Ge4SSe2Te in P2/m / r2SCAN / average distance from the Ge site to its 6 nearest neighbors: 2.833 Å
Ge2Sn2S3Se in Cm / PBEsol / average distance from the Ge site to its 6 nearest neighbors: 2.742 Å
Ge7S2Se2Te3 in C2/m / r2SCAN / average distance from the Ge site to its 6 nearest neighbors: 2.883 Å
Ge2TeSe6 in C2/m / r2SCAN+rVV10 / average distance from the Ge site to its 6 nearest neighbors: 2.581 Å
GeBrI in C2/m / r2SCAN+rVV10 / average distance from the Ge site to its 6 nearest neighbors: 2.910 Å
NaAuGeSe2 in P2/c / r2SCAN / average distance from the Ge site to its 6 nearest neighbors: 3.068 Å
Ge6S2SeTe3 in C2/m / r2SCAN / average distance from the Ge site to its 6 nearest neighbors: 2.865 Å
GePtS3Se in C2/m / r2SCAN / average distance from the Ge site to its 6 nearest neighbors: 2.436 Å
K2Na2GeO4 in C2/m / HSE06 / average distance from the Ge site to its 6 nearest neighbors: 2.025 Å
Ge6Se5Te in C2/m / r2SCAN / average distance from the Ge site to its 6 nearest neighbors: 2.845 Å
Ge6S3Se2Te in C2/m / r2SCAN / average distance from the Ge site to its 6 nearest neighbors: 2.857 Å
Hf2GePtS8 in C2/m / HSE06 / average distance from the Ge site to its 6 nearest neighbors: 2.432 Å
GePtO4 in P2/m / PBEsol / average distance from the Ge site to its 6 nearest neighbors: 1.914 Å